rhombohedral Ce2BaSnO6 (space group R3, no. 146) by DFT (r2SCAN) => formation energy per atom -2.97 eV per atom
tetragonal Na2Mn2AsSb (space group P4mm, no. 99), +2.4% strain along the [110] axis, no transverse cell relaxation by DFT (PBEsol) => maximum local spin moment 3.495 μ_B, strain energy E_s 2.459 meV atom⁻¹, uniaxial normal stress (compression negative) 1.625 GPa
orthorhombic hafnium titanate (HfTiO4) (space group Pmc21, no. 26), (100) in-plane biaxial strain of +1.5%, no out-of-plane cell relaxation by hybrid DFT (HSE06) => theoretical energy band gap 4.20 eV [measured: HfTiO4 (orthorhombic, Pbcn): optical gap 3.42 eV (film, as deposited, indirect allowed transition, XPS Hf:Ti 0.48:0.52, optical absorption)]
trigonal Mo4Cr2CN (space group P-3m1, no. 164), cell parameters taken from Ti4Cr2CN by optB88-vdW (remark: doubtful) => theoretical energy band gap 0.00 eV